compound	case	functional	remark	result
SiO2 on strain-free, (001)-oriented Si0.5Ge0.5	Ge dangling bond (backed by two Si and one Ge) (charge +1; 1.7 Å into the Si0.5Ge0.5 from the interface; nearest its centre are Ge at 0.0 Å, Si at 2.4 Å and Ge at 2.4 Å) in a stack	PBEsol on HSE06 geometries	atoms' shifts narrowly missed their lab check; one small model of the interface; the alloy is an ordered stand-in	defect-induced Ge 2p core-level binding-energy shift without final-state effects, for an individual atom 3.9 Å from the defect centre 0.31 eV; defect-induced initial-state Si 2p binding-energy shift for one atom 4.0 Å from the defect center (lower-valued of 2 site types at that distance) 0.30 eV; initial-state Si 2p core-electron binding energy shift (ΔCEBE) induced by the defect on one atom lying 4.0 Å from its centre, the higher in value of 2 classes at that radius 0.40 eV; defect-induced O 1s core-level binding-energy shift without final-state effects, for an individual atom 4.0 Å from the defect centre 0.21 eV
film of SiO2 on (001) Si0.75Ge0.25 fully strained to Si	O vacancy (charge 0; 0.3 Å into the Si0.75Ge0.25 from the interface; nearest its centre are Si at 1.4 Å, Si at 1.4 Å and O at 2.4 Å) in a stack	PBEsol on HSE06 geometries	atoms' shifts narrowly missed their lab check; one small model of the interface; the alloy is an ordered stand-in	defect-induced Ge 2p core-level binding-energy shift without final-state effects, for an individual atom 3.2 Å from the defect centre 0.06 eV; defect-induced O 1s core-level binding-energy shift without final-state effects, for an individual atom 3.3 Å from the defect centre 0.06 eV; defect-induced Ge 2p core-level binding-energy shift without final-state effects, for an individual atom 3.3 Å from the defect centre 0.03 eV; defect-induced Si 2p core-level binding-energy shift without final-state effects, for an individual atom 3.7 Å from the defect centre -0.05 eV; defect-induced Si 2p core-level binding energy shift (initial-state approximation, mean of 2 atoms at 3.9 Å from the defect centre) -0.03 eV; defect-induced Si 2p core-level binding-energy shift without final-state effects, for an individual atom 4.0 Å from the defect centre 0.10 eV